DFT results

orthorhombic SnLa₅Ge₂ (space group Fmmm), neutral O in an interstitial position, 32-atom host supercell, chemical potentials taken from the elemental phases / HSE06 (remark: doubtful: it includes the strain energy of another functional's geometry) / defect formation energy: -6.15 eV
cubic CaSrGe (110) surface (space group F4̄3m), film thickness 13.0 Å / HSE06 / E_vac − E_CBM: 2.85 eV
Y2Sc4Sn3O2 (space group I4/mmm) / r2SCAN / length of lattice vector a: 4.379 Å / cell length c: 24.22 Å / crystal density: 5.332 g/cm^3 / mean NN distance: 2.480 Å / shortest interatomic distance d_min: 2.206 Å
orthorhombic CuBa₂F₆ (space group Cmce), neutral vacant Cu site, simulation box of 36 atoms / PBEsol / total magnetization of the cell: 3 Bohr magnetons / largest local spin magnetic moment μ_spin: 1.034 Bohr magnetons
orthorhombic Cr₂EuAs₂ (space group Immm), Fe at the Cr position, on 1 of 16 sublattice sites / PBEsol / electronic density of states near the Fermi level (within about 0.4 eV): 1.517 states/eV per atom / near-EF spin polarization: 1.88 % / total magnetization of the cell: 0.432 Bohr magnetons / largest local spin magnetic moment μ_spin: 6.758 Bohr magnetons
trigonal MoTi₂C₂Si (space group P3m1), Ge at the Si position (6-fold site), on 1 of 8 sublattice sites / r2SCAN / length of lattice vector a: 3.062 Å / cell length c: 17.70 Å / per-atom volume change ΔV/V0: 0.339 %
monoclinic Zn₂Cu₄Y₃ (110) surface (space group C2/m), film thickness 11.6 Å / r2SCAN+rVV10 / computed bandgap: 0.00 eV
monoclinic Nb₂B₃ (space group C2/c), Hf at the Nb position (12-fold site), on 1 of 20 sublattice sites / HSE06 / electronic density of states near the Fermi level (within about 0.4 eV): 0.239 states/eV per atom
TiCoAl (space group Cmcm), (001) surface, 4.0 Å film / PBEsol / electronic density of states near the Fermi level (within about 0.2 eV): 1.281 states/eV per atom
Na2Ga2GeS6 (space group Fdd2), Si substituting for Ge, 1 in 4 / r2SCAN / substitution energy: -1.10 eV
trigonal V₂Nb₂CN₃ (112̄0) surface (space group P3m1), film thickness 5.8 Å / r2SCAN / computed bandgap: 0.00 eV
Hf2ZrNb2S10 (space group P3m1), V substituting for Nb (site 1 of 2), 1 in 6 / rVV10 / electronic density of states near the Fermi level (within about 0.4 eV): 0.322 states/eV per atom / near-EF spin polarization: 10.87 % / total magnetization of the cell: 2.628 Bohr magnetons / largest local spin magnetic moment μ_spin: 1.678 Bohr magnetons
monoclinic Pb₇S₄Se₃ (space group Cm), neutral vacant Se site (site 2 of 3), simulation box of 42 atoms / N12 / computed widest DOS gap near the Fermi level EF: 0.370 eV / computed electronic gap between occupied and empty levels: 0.370 eV
trigonal Au₃Sb₂ (101̄1) surface (space group P3̄m1), film thickness 9.5 Å / SCAN+rVV10 (remark: doubtful: it includes the strain energy of another functional's geometry) / surface energy σ: 0.51 J m⁻²
cubic Mg₂C (111) surface (space group Fm3̄m), film thickness 18.8 Å / WC / E_vac − E_CBM: 2.15 eV
LuH₂Br, neutral vacant H site (10-fold site) in a sheet, 32-atom host supercell, chemical potentials taken from the elemental phases / r2SCAN / defect formation energy: 1.17 eV